{"formula": "orthorhombic ordered Ta0.5Nb2.5V2", "sg": "Amm2, no. 38", "xc": "DFT-PBEsol", "computed band gap [eV]": 0.0}
{"formula": "rhombohedral Ir1 Li1 Te2", "sg": "R-3m, no. 166", "xc": "DFT-PBEsol", "formation energy [eV/atom]": -0.4}